Simulation summary

r²SCAN gives monoclinic SrPbCdO2Br2 (space group Cm) a second-order elastic constant C44 of 18.8 GPa, a second-order elastic constant C55 of 14.5 GPa, a second-order elastic constant C66 of 18.5 GPa, a second-order elastic constant C15 of -5.7 GPa, a second-order elastic constant C25 of -0.8 GPa and a second-order elastic constant C35 of -3.8 GPa. r²SCAN gives monoclinic La2YScS4 (space group P2/m) a second-order elastic constant C44 of 72.7 GPa, a second-order elastic constant C55 of 72.7 GPa, a second-order elastic constant C66 of 52.4 GPa, a second-order elastic constant C15 of -30.5 GPa, a second-order elastic constant C25 of 30.5 GPa and a second-order elastic constant C35 of -0.4 GPa.